| compound | symmetry | theory | remark | formation energy [eV per atom] |
|---|---|---|---|---|
| Hf$_{3}$TiS$_{2}$Se$_{6}$ | P3m1 | HSE06+D3(BJ) | doubtful: it includes the strain energy of another functional's geometry | -1.52 |